Task: estimate the DD-PBE0 result for a neutral Sc vacancy (site 2 of 4) in Sc7AlN8 [Pmmm] (32-atom cell) (remark: doubtful).
Answer: net μ_spin per cell 0.500 μ_B and highest spin moment of any atom 0.101 μ_B

Task: estimate the r²SCAN result for Cd substituting for Ti (site 2 of 2) in La4Ti3O12 [R-3] (1 in 6).
Answer: net μ_spin per cell 2 μ_B and highest spin moment of any atom 0.542 μ_B

Q: What does r²SCAN give for a neutral V_Sb center in Sr2SbBr [R-3m, no. 166] (28-atom cell) (remark: doubtful)?
A: The net μ_spin per cell is 0.249 μ_B and the highest spin moment of any atom is 0.003 μ_B.

Task: estimate the r²SCAN result for a Ga_Zn center in Ag2ZnCl4 [I-4, no. 82] (1 in 5).
Answer: net μ_spin per cell 1 μ_B and highest spin moment of any atom 0.306 μ_B